Calculated properties

BiScSe in P4/nmm
functional: DFT (r2SCAN)
D_calc: 7.19 g cm⁻³
decomposition energy ΔE_d (compound minus competing phases): 123 meV atom⁻¹
cohesive energy: 4.11 eV per atom
electronic DOS g(E_F): 0.47 per eV per atom

orthorhombic Sr3GeO in Pnma, No. 62
functional: r2SCAN+rVV10
D_calc: 4.59 g cm⁻³
decomposition energy ΔE_d (compound minus competing phases): -22 meV atom⁻¹
cohesive energy: 4.19 eV per atom

YTa2Ga4 in I4/mmm
functional: DFT (r2SCAN)
D_calc: 9.74 g cm⁻³
decomposition energy ΔE_d (compound minus competing phases): 50 meV atom⁻¹
cohesive energy: 4.95 eV per atom
electronic DOS g(E_F): 0.35 per eV per atom

ZnWN2 in P63/mmc
functional: DFT (r2SCAN)
D_calc: 11.71 g cm⁻³
decomposition energy ΔE_d (compound minus competing phases): 35 meV atom⁻¹
cohesive energy: 5.17 eV per atom

hexagonal scandium monoantimonide in P63/mmc, No. 194
functional: r2SCAN+rVV10
D_calc: 5.45 g cm⁻³
decomposition energy ΔE_d (compound minus competing phases): -197 meV atom⁻¹
cohesive energy: 4.63 eV per atom
electronic DOS g(E_F): 0.17 per eV per atom
observed: ScSb (Fm-3m): cohesive energy 774 kJ/mol (heats of formation)

SbTe3 in P4/mmm
functional: r2SCAN+rVV10
D_calc: 6.69 g cm⁻³
decomposition energy ΔE_d (compound minus competing phases): 124 meV atom⁻¹
cohesive energy: 2.53 eV per atom
electronic DOS g(E_F): 0.568 per eV per atom

ThUC2 in R-3m
functional: DFT (r2SCAN)
D_calc: 12.15 g cm⁻³
decomposition energy ΔE_d (compound minus competing phases): -17 meV atom⁻¹
cohesive energy: 7.02 eV per atom
electronic DOS g(E_F): 0.46 per eV per atom

hexagonal tungsten iron phosphide W2Fe3P in P63/mmc, No. 194
functional: DFT (r2SCAN)
D_calc: 12.59 g cm⁻³
decomposition energy ΔE_d (compound minus competing phases): 71 meV atom⁻¹
cohesive energy: 5.66 eV per atom
electronic DOS g(E_F): 0.40 per eV per atom

LiCaAs in Pnma
functional: DFT (r2SCAN)
D_calc: 3.30 g cm⁻³
decomposition energy ΔE_d (compound minus competing phases): -81 meV atom⁻¹
cohesive energy: 3.41 eV per atom

orthorhombic nickel sulphate in Cmcm, No. 63
functional: r2SCAN+U+rVV10
D_calc: 4.07 g cm⁻³
decomposition energy ΔE_d (compound minus competing phases): -118 meV atom⁻¹
observed: density 4.01 g/cm³ (orthorhombic, 298 K)

θ-aluminium oxide in C2/m, No. 12
functional: r2SCAN+rVV10
D_calc: 3.64 g cm⁻³
decomposition energy ΔE_d (compound minus competing phases): 30 meV atom⁻¹
cohesive energy: 6.55 eV per atom
observed: density 3.56 g/cm³ (θ, 293 K); Al2O3 (phase not stated): cohesive energy 3076 kJ/mol (298 K, standard enthalpy of atomisation)

cubic intermetallic TiTaTc2 in Fm-3m, No. 225
functional: DFT (r2SCAN)
D_calc: 11.47 g cm⁻³
decomposition energy ΔE_d (compound minus competing phases): -15 meV atom⁻¹
cohesive energy: 6.88 eV per atom
electronic DOS g(E_F): 0.74 per eV per atom

cubic silver titanium selenide Ag3TiSe4 in P-43m, No. 215
functional: DFT (r2SCAN)
D_calc: 4.76 g cm⁻³
decomposition energy ΔE_d (compound minus competing phases): 47 meV atom⁻¹
cohesive energy: 3.44 eV per atom
electronic DOS g(E_F): 0.58 per eV per atom

monoclinic scandium osmium chloride Sc4OsCl4 in C2/c, No. 15
functional: DFT (r2SCAN)
D_calc: 4.30 g cm⁻³
decomposition energy ΔE_d (compound minus competing phases): -79 meV atom⁻¹
cohesive energy: 4.97 eV per atom

LaZrIr in Cmcm
functional: DFT (r2SCAN)
D_calc: 9.57 g cm⁻³
cohesive energy: 6.24 eV per atom
electronic DOS g(E_F): 0.852 per eV per atom

tetragonal sodium erbium tetrafluoride in I41/amd, No. 141
functional: PBE0
D_calc: 5.72 g cm⁻³
decomposition energy ΔE_d (compound minus competing phases): -34 meV atom⁻¹

orthorhombic Ag2HgGeO4 in Fmm2, No. 42
functional: DFT (r2SCAN)
D_calc: 7.55 g cm⁻³
decomposition energy ΔE_d (compound minus competing phases): 72 meV atom⁻¹
cohesive energy: 3.46 eV per atom
electronic DOS g(E_F): 0.04 per eV per atom

monoclinic Cu2MgSiSeS3 in Cm, No. 8
functional: r2SCAN+rVV10
D_calc: 3.84 g cm⁻³
decomposition energy ΔE_d (compound minus competing phases): 20 meV atom⁻¹
cohesive energy: 4.14 eV per atom

tetragonal intermetallic Fe3Co4 in I4/mmm, No. 139
functional: DFT (r2SCAN)
D_calc: 8.46 g cm⁻³
decomposition energy ΔE_d (compound minus competing phases): -1 meV atom⁻¹
cohesive energy: 4.88 eV per atom
electronic DOS g(E_F): 0.36 per eV per atom

rhombohedral erbium aluminum germanide ErAl3Ge3 in R-3, No. 148
functional: hybrid DFT (HSE06)
D_calc: 5.12 g cm⁻³
decomposition energy ΔE_d (compound minus competing phases): -2 meV atom⁻¹

orthorhombic MgGa2SiN4 in Pmn21, No. 31
functional: DFT (r2SCAN)
D_calc: 4.69 g cm⁻³
decomposition energy ΔE_d (compound minus competing phases): 6 meV atom⁻¹
cohesive energy: 4.91 eV per atom

hexagonal intermetallic Hf5GaSn3 in P63/mcm, No. 193
functional: DFT (r2SCAN)
D_calc: 11.78 g cm⁻³
decomposition energy ΔE_d (compound minus competing phases): -57 meV atom⁻¹
cohesive energy: 5.47 eV per atom
electronic DOS g(E_F): 0.53 per eV per atom

hexagonal cesium terbium oxide CsTbO2 in P63/mmc, No. 194
functional: r2SCAN+rVV10
D_calc: 7.30 g cm⁻³
decomposition energy ΔE_d (compound minus competing phases): -61 meV atom⁻¹

rhombohedral ordered Ba0.2Sr0.8O in R-3m, No. 166
functional: r2SCAN+rVV10
D_calc: 5.32 g cm⁻³
decomposition energy ΔE_d (compound minus competing phases): 14 meV atom⁻¹
cohesive energy: 5.41 eV per atom

CuGaCr4Te8 in F-43m
functional: DFT (r2SCAN)
D_calc: 6.17 g cm⁻³
decomposition energy ΔE_d (compound minus competing phases): -2 meV atom⁻¹
cohesive energy: 3.20 eV per atom
electronic DOS g(E_F): 0.08 per eV per atom

orthorhombic ScSI in Pmmn, No. 59
functional: r2SCAN+rVV10
D_calc: 3.83 g cm⁻³
decomposition energy ΔE_d (compound minus competing phases): -12 meV atom⁻¹
cohesive energy: 4.79 eV per atom

orthorhombic strontium cerium oxide in Pnma, No. 62
functional: DFT (r2SCAN)
D_calc: 5.74 g cm⁻³
decomposition energy ΔE_d (compound minus competing phases): 21 meV atom⁻¹
cohesive energy: 6.29 eV per atom
observed: density 5.81 g/cm³ (orthorhombic perovskite, 298 K, theoretical density from lattice parameters, X-ray diffraction)

cubic intermetallic Ti2Pt in Fd-3m, No. 227
functional: DFT (r2SCAN)
D_calc: 9.57 g cm⁻³
decomposition energy ΔE_d (compound minus competing phases): 59 meV atom⁻¹
cohesive energy: 5.75 eV per atom
electronic DOS g(E_F): 0.46 per eV per atom

cubic triiron phosphide in Fm-3m, No. 225
functional: DFT (r2SCAN)
D_calc: 7.70 g cm⁻³
decomposition energy ΔE_d (compound minus competing phases): 160 meV atom⁻¹
cohesive energy: 4.45 eV per atom
electronic DOS g(E_F): 0.59 per eV per atom
observed: Fe3P (I-4): density 7.21 g/cm³ (X-ray)

orthorhombic lanthanum iridium germanide LaIrGe2 in Cmcm, No. 63
functional: DFT (r2SCAN)
D_calc: 9.44 g cm⁻³
decomposition energy ΔE_d (compound minus competing phases): -26 meV atom⁻¹
electronic DOS g(E_F): 0.46 per eV per atom

orthorhombic copper iron oxide CuFeO3 in Cmmm, No. 65
functional: r2SCAN+U
D_calc: 5.33 g cm⁻³
decomposition energy ΔE_d (compound minus competing phases): 63 meV atom⁻¹
electronic DOS g(E_F): 0.20 per eV per atom

orthorhombic scandium disilicide in Cmmm, No. 65
functional: DFT (r2SCAN)
D_calc: 3.31 g cm⁻³
decomposition energy ΔE_d (compound minus competing phases): 128 meV atom⁻¹
cohesive energy: 4.91 eV per atom
electronic DOS g(E_F): 0.31 per eV per atom